Pm-3m RbAu(110) on P42/mnm SnO2(100) by r²SCAN+rVV10 with HSE06 band edges -> valence offset (film less substrate) 3.14 eV, conduction offset (film less substrate) 0.471 eV
Amm2 KNbO3(010) on Fm-3m Mg2Sn(111), fit 3 by r²SCAN+rVV10 with HSE06 band edges -> valence offset (film less substrate) -4.03 eV, conduction offset (film less substrate) -0.777 eV
LaGaO3(100) [Pnma] on a LaRhO3(100) [Pnma] substrate by r²SCAN+rVV10 with HSE06 band edges -> valence offset (film less substrate) -1.52 eV, conduction offset (film less substrate) 1.84 eV
Fd-3m Y2Ti2O7(100) on P21/c TaON(100) by r²SCAN+rVV10 with HSE06 band edges -> valence offset (film less substrate) -0.0120 eV, conduction offset (film less substrate) 1.41 eV
P63/mmc BaAgSb(10-10) on Fm-3m MgO(100) by r²SCAN+rVV10 with HSE06 band edges -> valence offset (film less substrate) 3.38 eV, conduction offset (film less substrate) -2.96 eV
Pmc21 AlInN2(110) [wurtzite (10-10)] on R-3m RbDyS2(11-20) by r²SCAN+rVV10 with HSE06 band edges (remark: 4f levels left out) -> valence offset (film less substrate) -0.237 eV, conduction offset (film less substrate) -0.862 eV
GdVO4(110) [I4_1/amd] on a ZnO(10-10) [P6_3mc] substrate by r²SCAN+rVV10 with HSE06 band edges (remark: 4f levels left out) -> valence offset (film less substrate) -1.57 eV, conduction offset (film less substrate) 0.365 eV
ZnGeP2(100) [I-42d] on a Ta3N5(110) [Cmcm] substrate by r²SCAN+rVV10 with HSE06 band edges -> valence offset (film less substrate) 1.57 eV, conduction offset (film less substrate) 1.20 eV
Ge(100) [Fd-3m] on a CaS(100) [Fm-3m] substrate by r²SCAN+rVV10 with HSE06 band edges -> valence offset (film less substrate) 2.63 eV, conduction offset (film less substrate) -0.0942 eV
GaP(110) [F-43m] on a MgGeP2(100) [I-42d] substrate by r²SCAN+rVV10 with HSE06 band edges -> valence offset (film less substrate) 0.0347 eV, conduction offset (film less substrate) 0.162 eV
B6O(01-12) [R-3m] on a Ga2O3(01-12) [R-3c] substrate by r²SCAN+rVV10 with HSE06 band edges -> valence offset (film less substrate) 4.01 eV, conduction offset (film less substrate) 2.18 eV
Pb2ZrTiO6(110) [I4mm] [perovskite (100)] on an AgLaOS(001) [P4/nmm] substrate by r²SCAN+rVV10 with HSE06 band edges -> valence offset (film less substrate) -0.643 eV